First-principles data

amorphous indium gallium zinc oxide with an atomic ratio of In:Ga:Zn = 1:2:1, O atom (bonded to 1 In, 1 Ga and 1 Zn; 3.09 Å from the defect) at an O vacancy holding one H (charge -1; as H on metal; the missing O was bonded to 3 Ga; nearest metals Ga at 1.4 Å, Zn at 2.0 Å, Ga at 2.3 Å, Zn at 3.0 Å and Ga at 3.2 Å) / LAK on r2SCAN geometries (remark: such values missed their lab check; a learned potential made the glass; metals trap two of the electrons, and in HSE06 such forms are almost never as stable as charge +1) / ¹⁷O C_Q 4.15 MHz
amorphous In-Ga-Zn oxide (In:Ga:Zn = 1:1:4), O atom (bonded to 1 In and 3 Zn; 3.72 Å from the defect) at an O vacancy (charge +2; the missing O was bonded to 1 Ga and 3 Zn; nearest metals Zn at 1.8 Å, Zn at 2.3 Å, Zn at 2.3 Å, Ga at 2.3 Å and Ga at 3.2 Å) / r2SCAN (remark: such values missed their lab check; a learned potential made the glass; includes a lasting rearrangement of the glass) / ¹⁷O C_Q 4.13 MHz / quadrupolar asymmetry parameter ηQ 0.33
amorphous indium gallium zinc oxide with an atomic ratio of In:Ga:Zn = 2:1:1, O atom (bonded to 4 In at 2.15 to 2.27 Å), defect-free, quenched sample 3 / r2SCAN (remark: such values missed their lab check; a learned potential made the glass; the sign means little, as η is near 1) / ¹⁷O C_Q 1.74 MHz / quadrupolar asymmetry parameter ηQ 0.96
amorphous indium gallium zinc oxide with an atomic ratio of In:Ga:Zn = 3:1:1, O atom (bonded to 2 In, 1 Ga and 1 Zn; 3.99 Å from the defect) at an O vacancy holding one H (charge +1; as H on metal; the missing O was bonded to 1 In and 3 Zn; nearest metals Zn at 2.0 Å, Zn at 2.1 Å, Zn at 2.4 Å, In at 2.5 Å and In at 3.0 Å) / LAK on r2SCAN geometries (remark: such values missed their lab check; a learned potential made the glass) / ¹⁷O C_Q 2.09 MHz
a-InGaO (In:Ga = 3:1), O atom (bonded to 2 In and 2 Ga at 1.84 to 2.41 Å), defect-free, quenched sample 4 / HSE06 on r2SCAN geometries (remark: such values missed their lab check; a learned potential made the glass) / ¹⁷O C_Q -3.44 MHz
a-InGaO (In:Ga = 1:2), O atom (bonded to 1 In and 2 Ga; 3.08 Å from the defect) at interstitial H (charge -1; as a hydroxyl; nearest metals Ga at 2.3 Å, Ga at 2.6 Å, Ga at 2.7 Å, In at 2.8 Å and Ga at 3.1 Å) / r2SCAN (remark: such values missed their lab check; a learned potential made the glass; metals trap two of the electrons, and in HSE06 such forms are almost never as stable as charge +1; includes a lasting rearrangement of the glass) / ¹⁷O C_Q 5.10 MHz / quadrupolar asymmetry parameter ηQ 0.43
amorphous indium gallium zinc oxide with an atomic ratio of In:Ga:Zn = 3:1:2, O atom (bonded to 2 In and 1 Zn; 3.42 Å from the defect) at interstitial H (charge +1; as a hydroxyl; nearest metals In at 2.5 Å, Zn at 2.5 Å, Zn at 2.5 Å, Ga at 2.7 Å and Ga at 3.0 Å) / LAK on r2SCAN geometries (remark: such values missed their lab check; a learned potential made the glass) / ¹⁷O C_Q 5.76 MHz
a-InZnO (In:Zn = 1:2), O atom (bonded to 3 In and 1 Zn; to 2 In and 1 Zn without the defect; 2.76 Å from the defect) at an O vacancy holding one H (charge +1; as H on metal; the missing O was bonded to 2 In and 2 Zn; nearest metals Zn at 2.0 Å, Zn at 2.1 Å, In at 2.1 Å, In at 2.4 Å and Zn at 3.4 Å) / HSE06 on r2SCAN geometries (remark: such values missed their lab check; a learned potential made the glass) / ¹⁷O C_Q 3.69 MHz
low-density non-crystalline InGaZnO4 (mass density 5.53 g/cm³), O atom (bonded to 4 In at 2.15 to 2.28 Å), defect-free, quenched sample 8 / HSE06 on r2SCAN geometries (remark: such values missed their lab check; a learned potential made the glass) / ¹⁷O C_Q 3.40 MHz
amorphous In-Ga-Zn oxide (In:Ga:Zn = 1:3:6), O atom (bonded to 1 In, 1 Ga and 1 Zn; 3.08 Å from the defect) at an O vacancy holding one H (charge +1; as H on metal; the missing O was bonded to 1 In, 1 Ga and 2 Zn; nearest metals Ga at 1.9 Å, Zn at 2.0 Å, Zn at 2.4 Å, In at 2.8 Å and Zn at 3.6 Å) / HSE06 on r2SCAN geometries (remark: such values missed their lab check; a learned potential made the glass) / ¹⁷O C_Q 4.61 MHz
a-Ga2O3, O atom (bonded to 3 Ga; 2.34 Å from the defect) at an O vacancy (charge +2; the missing O was bonded to 3 Ga; nearest metals Ga at 2.6 Å, Ga at 2.8 Å, Ga at 2.8 Å, Ga at 3.0 Å and Ga at 3.2 Å) / r2SCAN (remark: such values missed their lab check; a learned potential made the glass) / ¹⁷O C_Q 6.12 MHz / quadrupolar asymmetry parameter ηQ 0.32
a-GaZnO (Ga:Zn = 1:2), O atom (bonded to 2 Ga and 1 Zn at 1.81 to 1.98 Å), defect-free, quenched sample 2 / r2SCAN (remark: such values missed their lab check; a learned potential made the glass) / ¹⁷O C_Q 5.39 MHz / quadrupolar asymmetry parameter ηQ 0.49
amorphous indium gallium zinc oxide with an atomic ratio of In:Ga:Zn = 1:1:2, O atom (bonded to 1 Ga and 2 Zn at 1.83 to 1.98 Å), defect-free, quenched sample 2 / HSE06 on r2SCAN geometries (remark: such values missed their lab check; a learned potential made the glass) / ¹⁷O C_Q 4.42 MHz
amorphous indium gallium zinc oxide with an atomic ratio of In:Ga:Zn = 3:2:1, O atom (bonded to 3 In; 2.86 Å from the defect) at an O vacancy holding one H (charge -1; as H on metal; the missing O was bonded to 3 In and 1 Ga; nearest metals Ga at 1.6 Å, In at 1.7 Å, In at 2.3 Å, In at 2.5 Å and Ga at 3.7 Å) / LAK on r2SCAN geometries (remark: such values missed their lab check; a learned potential made the glass; it may ionize in a larger cell; metals trap two of the electrons, and in HSE06 such forms are almost never as stable as charge +1) / ¹⁷O C_Q 5.36 MHz
a-InZnO (In:Zn = 2:1), O atom (bonded to 3 In; 2.52 Å from the defect) at interstitial H (charge -1; as H on metal; nearest metals In at 1.9 Å, In at 1.9 Å, In at 3.0 Å, In at 3.1 Å and In at 3.4 Å) / r2SCAN (remark: such values missed their lab check; a learned potential made the glass; the structure isn't a minimum in HSE06; usually not the lowest form at this charge) / ¹⁷O C_Q 3.62 MHz / quadrupolar asymmetry parameter ηQ 0.16
amorphous In-Ga-Zn oxide (In:Ga:Zn = 4:1:1), O atom (bonded to 2 In, 1 Ga and 1 Zn; 3.25 Å from the defect) at interstitial H (charge +1; as a hydroxyl; nearest metals Ga at 2.4 Å, In at 2.6 Å, In at 2.6 Å, In at 2.9 Å and Ga at 3.2 Å) / HSE06 on r2SCAN geometries (remark: such values missed their lab check; a learned potential made the glass) / ¹⁷O C_Q -2.24 MHz
amorphous indium gallium zinc oxide with an atomic ratio of In:Ga:Zn = 5:1:3, O atom (bonded to 3 In at 2.04 to 2.12 Å), defect-free, quenched sample 2 / HSE06 on r2SCAN geometries (remark: such values missed their lab check; a learned potential made the glass) / ¹⁷O C_Q 5.14 MHz
amorphous In-Ga-Zn oxide (In:Ga:Zn = 1:4:1), O atom (bonded to 1 In, 2 Ga and 1 Zn at 1.88 to 2.41 Å), defect-free, quenched sample 1 / HSE06 on r2SCAN geometries (remark: such values missed their lab check; a learned potential made the glass) / ¹⁷O C_Q -3.67 MHz
amorphous indium gallium zinc oxide with an atomic ratio of In:Ga:Zn = 1:3:2, O atom (bonded to 3 Ga; to 3 Ga and 1 Zn without the defect; 3.94 Å from the defect) at interstitial H (charge -1; as H on metal; nearest metals Zn at 1.9 Å, In at 1.9 Å, Ga at 2.6 Å, In at 2.8 Å and Zn at 2.8 Å) / r2SCAN (remark: such values missed their lab check; a learned potential made the glass; usually not the lowest form at this charge; includes a lasting rearrangement of the glass) / ¹⁷O C_Q 4.86 MHz / quadrupolar asymmetry parameter ηQ 0.40
amorphous In-Ga-Zn oxide (In:Ga:Zn = 2:3:1), O atom (bonded to 2 In and 1 Ga; 3.89 Å from the defect) at an O vacancy (charge +2; the missing O was bonded to 2 In, 1 Ga and 1 Zn; nearest metals Ga at 1.7 Å, Zn at 2.1 Å, In at 2.4 Å, In at 2.5 Å and In at 3.5 Å) / LAK on r2SCAN geometries (remark: such values missed their lab check; a learned potential made the glass; includes a lasting rearrangement of the glass) / ¹⁷O C_Q 4.41 MHz
a-InGaO (In:Ga = 2:1), O atom (bonded to 3 In; 3.97 Å from the defect) at interstitial H (charge +1; as a hydroxyl; nearest metals Ga at 2.4 Å, In at 2.4 Å, Ga at 2.6 Å, Ga at 2.6 Å and In at 2.8 Å) / r2SCAN (remark: such values missed their lab check; a learned potential made the glass; includes a lasting rearrangement of the glass) / ¹⁷O C_Q -3.66 MHz / quadrupolar asymmetry parameter ηQ 0.78
a-In2O3, O atom (bonded to 4 In; 3.24 Å from the defect) at an O vacancy (charge 0; the missing O was bonded to 4 In; nearest metals In at 1.6 Å, In at 2.1 Å, In at 2.1 Å and In at 2.7 Å) / r2SCAN (remark: such values missed their lab check; a learned potential made the glass; it may ionize in a larger cell) / ¹⁷O C_Q -3.21 MHz / quadrupolar asymmetry parameter ηQ 0.38
amorphous indium gallium zinc oxide with an atomic ratio of In:Ga:Zn = 5:1:6, O atom (bonded to 2 In and 2 Zn; 2.87 Å from the defect) at an O vacancy holding two H (charge 0; as two H on metals; the missing O was bonded to 3 In; nearest metals In at 2.0 Å, In at 2.4 Å, In at 2.5 Å, In at 2.6 Å and In at 3.1 Å) / LAK on r2SCAN geometries (remark: such values missed their lab check; a learned potential made the glass; includes a lasting rearrangement of the glass) / ¹⁷O C_Q -1.14 MHz
amorphous Ga-Zn oxide (Ga:Zn = 1:5), O atom (bonded to 4 Zn; 3.94 Å from the defect) at an O vacancy (charge 0; the missing O was bonded to 4 Zn; nearest metals Zn at 1.5 Å, Zn at 1.7 Å, Zn at 2.0 Å, Zn at 2.1 Å and Zn at 2.8 Å) / HSE06 on r2SCAN geometries (remark: such values missed their lab check; a learned potential made the glass) / ¹⁷O C_Q -1.99 MHz